Calculated properties

Crystal & Symmetry & Functional & Average volume per atom [Å^3/atom] \\
\hline
triclinic K9HC13O(OH)8 & P-1, no. 2 & r²SCAN+rVV10 & 13 \\
orthorhombic HfCs2O3 & Pnma, no. 62 & r²SCAN+rVV10 & 22 \\